clean monoclinic ZrO₂(1̄11) substrate after CH₃F adsorption, intact molecule, surface coverage 0.75 nm^-2
functional: rev-vdW-DF2//r2SCAN+rVV10
remark: not checked against measurements
adsorption energy E_ads (negative = exothermic): -0.61 eV

chd adsorbed on Mo(110) precovered with 10.7 O per nm², 1.12 nm² cell, chd: 1,3-cyclohexadiene
functional: RPBE//rev-vdW-DF2
remark: the same calculation in rev-vdW-DF2 missed its lab check on clean surfaces; the layer rearranges into a higher form than its reference, and a lower one may exist; the layer has a lower arrangement that the search missed
E_ads (negative if bound): -0.17 eV
change in adsorption energy relative to the clean surface (positive = weaker binding): 0.83 eV

H₂ on CH₃-terminated Si(111), all top-layer Si dangling bonds capped by CH₃, intact molecule, surface coverage 0.87 nm^-2
functional: r2SCAN+rVV10
remark: not checked against measurements
adsorption energy E_ads (negative = exothermic): -0.03 eV

Rh(CH2CHCH2)(CO)2 adsorbed on Rh(211) precovered with 7.5 O per nm², 1.07 nm² cell
functional: rev-vdW-DF2
remark: this method missed its lab check on clean surfaces; the layer rearranges into a higher form than its reference, and a lower one may exist
E_ads (negative if bound): -2.45 eV

TiCl4 adsorbed on Al-terminated Al3Ti(110) precovered with 5.7 C2H5 per nm², 1.4 nm² cell
functional: optB88-vdW//rev-vdW-DF2
remark: the same calculation in rev-vdW-DF2 missed its lab check on clean surfaces
E_ads (negative if bound): -0.52 eV

CH₄ on the GaAs(100) 2×2 reconstruction, As-dimer terminated, one H per dimer, intact molecule, surface coverage 0.78 nm^-2
functional: ωB97M-V//r2SCAN+rVV10
remark: not checked against measurements
adsorption energy E_ads (negative = exothermic): -0.20 eV

atomic I adsorbed on Ni-terminated δ-Ni2Si(100) (axes b < a < c) precovered with 22.9 Ni per nm², 1.05 nm² cell
functional: RPBE//rev-vdW-DF2
remark: the same calculation in rev-vdW-DF2 missed its lab check on clean surfaces
E_ads (negative if bound): -2.58 eV
change in adsorption energy relative to the clean surface (positive = weaker binding): -0.04 eV

C₂H₄ on an unpassivated rutile TiO₂(110) surface, intact molecule, surface coverage 0.87 nm^-2
functional: HSE06-D3//r2SCAN+rVV10
remark: depends on the slab's thickness
adsorption energy E_ads (negative = exothermic): -0.69 eV

SiH₃Cl on Si-terminated tetragonal MoSi₂(112) with 5.6 preadsorbed I atoms per nm², surface cell area 1.24 nm²
functional: RPBE//rev-vdW-DF2
remark: the same calculation in rev-vdW-DF2 missed its lab check on clean surfaces; the surface itself rearranges
E_ads (negative if bound): 0.09 eV
change in adsorption energy relative to the clean surface (positive = weaker binding): -0.05 eV

WCl₅ on Si-terminated tetragonal WSi₂(112) with 18.5 preadsorbed W atoms per nm², surface cell area 1.24 nm²
functional: optB88-vdW//rev-vdW-DF2
remark: the same calculation in rev-vdW-DF2 missed its lab check on clean surfaces; an adsorbed state may be short-lived; it may split as it lands; the layer is metastable
E_ads (negative if bound): -7.91 eV
change in adsorption energy relative to the clean surface (positive = weaker binding): -5.02 eV

trimethyl indium adsorbed on the bare (110) facet of GaP, intact molecule, surface coverage 0.80 nm^-2
functional: r2SCAN+rVV10
remark: this method missed its lab check; partly dissociated, with a bond stretched by over 18%; at best metastable, as a reacted form is lower in r2SCAN+rVV10
adsorption energy E_ads (negative = exothermic): -1.64 eV

SiHCl₃ on rutile-phase SnO₂(110) bearing 4.7 singly coordinated OH and 4.7 bridging OH per nm², intact molecule, surface coverage 0.78 nm^-2
functional: ωB97M-V//r2SCAN+rVV10
remark: not checked against measurements; depends on the slab's thickness
adsorption energy E_ads (negative = exothermic): -0.52 eV

F adatom on the Ru(0001) surface with an initial O areal density of 3.9 nm⁻², surface cell area 1.02 nm²
functional: RPBE//rev-vdW-DF2
remark: the same calculation in rev-vdW-DF2 missed its lab check on clean surfaces
E_ads (negative if bound): -3.69 eV
change in adsorption energy relative to the clean surface (positive = weaker binding): 0.05 eV

WCl₅/GaN(0001) with OH and H₂O on the top-layer Ga atoms in a 3:1 ratio, intact molecule, surface coverage 0.95 nm^-2
functional: RPBE-D3//r2SCAN+rVV10
remark: not checked against measurements; the slab has an unscreened polarization field; the surface is metastable, as it has a lower form; at best metastable, as a reacted form is lower in r2SCAN+rVV10; a bond of the surface opens
adsorption energy E_ads (negative = exothermic): -1.59 eV

PDMAT precursor on a clean Al(111) surface, intact molecule, surface coverage 0.91 nm^-2
functional: vdW-DF2
remark: the same calculation in r2SCAN+rVV10 missed its lab check
adsorption energy E_ads (negative = exothermic): -0.78 eV

BF₃ adsorbed on Si₀.₅Ge₀.₅(100) terminated by OH at every dimer Si and H at every dimer Ge, on alternating sides of the row, intact molecule, surface coverage 0.82 nm^-2
functional: r2SCAN+rVV10
remark: not checked against measurements; one random arrangement of the alloy
adsorption energy E_ads (negative = exothermic): -0.88 eV